First-principles data

MnFePd3Ni3 [C2/m, No. 12] | r2SCAN | speed of sound (longitudinal, polycrystalline) 5.551 km/s | polycrystalline transverse sound velocity 2.994 km/s | elastic-constant Debye temperature TD 424.2 K
MoSe2 [P-6m2], at 4 GPa | GFN1-xTB (tight binding) (remark: doubtful: it relaxed to a cell whose proportions differ from the given one's by over 8%) | V/N 19.3 Å³ per atom
Ba2Ca2Sb2Se [I4/mmm, No. 139] | LDA (VWN) | average electron effective mass 0.21 m₀
MgCdSe2 [R-3m] | WC (remark: doubtful: it includes the strain energy of another functional's geometry) | relative total energy (P-6m2 phase taken as zero) -30.26 meV atom⁻¹
C2H6N10O2 [P-1, No. 2] | optB86b-vdW (remark: doubtful) | average electron effective mass 3.22 m₀
BaVSe3 [Pm-3m, No. 221] | PBEsol | net magnetization 0.21 μB/atom
HfTa4C4P [I4/mmm, No. 139] | MACE-MPA-0 (machine-learned potential) | compression modulus 301 GPa
CoPtPd2Si5 [P3m1, No. 156] | r2SCAN | density of states within about 0.2 eV of the Fermi energy 0.348 states/eV per atom
KClF6 [R-3m, No. 166], +0.8% biaxial strain in the (11-20) plane | PET-MAD-S 1.6 (machine-learned potential) | V/N 14.9 Å³ per atom
Li2HgSnS2Se2 [Fmm2, No. 42] | r2SCAN (remark: doubtful) | mh* (harmonic average over directions) 0.509 m₀
PtRhCo8 [P4/m, No. 83], +1% biaxial strain in the (001) plane | r2SCAN (remark: doubtful) | strain energy 1.050 meV atom⁻¹
Sr4PdAu3 [Pmm2], -0.75% uniaxial strain along [001] | r2SCAN | strain energy 0.291 meV atom⁻¹ | σ_uniaxial (tensile > 0) -0.389 GPa